Task: estimate the DFT (r2SCAN) result for orthorhombic Sr₄Au₃Sn (Pmm2).
Answer: 4d-projected local density of states at the Fermi level per eV per strontium atom 0.60, 5d-projected local density of states at the Fermi level per eV per gold atom 0.040, 5s-projected local density of states at the Fermi level per eV per tin atom 0.018 and 5p-projected local density of states at the Fermi level per eV per tin atom 0.99